DFT results

When W2NbC3 in P-3m1 is calculated with PBE, the theoretical energy band gap is 0.0 eV.